DFT results

## Fe2Pt4CuNi (space group P4/mmm), 1 + 1 superlattice
EAM (force field) results
remark: not the ground state
polycrystalline shear modulus in the Voigt-Reuss-Hill approximation: 54.98 GPa
Young's modulus (Voigt–Reuss–Hill average): 151.6 GPa
elastic tensor component C11: 303.8 GPa
elastic tensor component C12: 144.5 GPa
elastic tensor component C13: 189.7 GPa
elastic tensor component C33: 222.1 GPa

## Hf2Ti2CN (space group I-4m2), 1 + 1 superlattice
MACE-MPA-0 (machine-learned potential) results
polycrystalline shear modulus in the Voigt-Reuss-Hill approximation: 92.03 GPa
Young's modulus (Voigt–Reuss–Hill average): 234.2 GPa
elastic tensor component C11: 344.4 GPa
elastic tensor component C12: 127.1 GPa
elastic tensor component C13: 106.9 GPa
elastic tensor component C33: 217.9 GPa

## Ti4Al2BiSb (space group Pmm2), 2 + 2 superlattice
PET-OMat-S (machine-learned potential) results
polycrystalline shear modulus in the Voigt-Reuss-Hill approximation: 37.47 GPa
Young's modulus (Voigt–Reuss–Hill average): 98.90 GPa
νH: 0.320
polycrystalline longitudinal elastic wave velocity vl: 4.680 km s⁻¹
polycrystalline shear wave velocity: 2.409 km s⁻¹
θD from elastic constants: 303.6 K

## FePtPdNi (space group Pmmm)
MACE-MPA-0 (machine-learned potential) results
polycrystalline shear modulus in the Voigt-Reuss-Hill approximation: 83.22 GPa
Young's modulus (Voigt–Reuss–Hill average): 218.3 GPa

## MoWSi4 (space group Pmmn), 2 + 2 superlattice
PET-OMAD-S (machine-learned potential) results
polycrystalline shear modulus in the Voigt-Reuss-Hill approximation: 163.9 GPa
Young's modulus (Voigt–Reuss–Hill average): 389.5 GPa
νH: 0.188
polycrystalline longitudinal elastic wave velocity vl: 7.239 km s⁻¹
polycrystalline shear wave velocity: 4.486 km s⁻¹
θD from elastic constants: 621.2 K

## ordered Fe2SbTe0.5Se0.5 (space group P-6m2), 1 + 1 superlattice
MACE-MPA-0 (machine-learned potential) results
polycrystalline shear modulus in the Voigt-Reuss-Hill approximation: 40.44 GPa
Young's modulus (Voigt–Reuss–Hill average): 102.3 GPa
elastic tensor component C11: 113.4 GPa
elastic tensor component C12: 40.80 GPa
elastic tensor component C13: 53.76 GPa
elastic tensor component C33: 137.5 GPa

## Li2SrTaNbO7 (space group P4/mmm), 2 + 2 superlattice
SevenNet-0 (machine-learned potential) results
polycrystalline shear modulus in the Voigt-Reuss-Hill approximation: 65.50 GPa
Young's modulus (Voigt–Reuss–Hill average): 161.2 GPa